{"formula": "hexagonal YbIn2", "sg": "P6_3/mmc", "xc": "r2SCAN", "(ρλ)_max (worst transport axis) [×10⁻¹⁶ Ω m²]": 68.0}
{"formula": "rhombohedral ordered Ba0.5Ca0.5LaIn2", "sg": "R-3m", "xc": "r2SCAN", "(ρλ)_max (worst transport axis) [×10⁻¹⁶ Ω m²]": 24.1}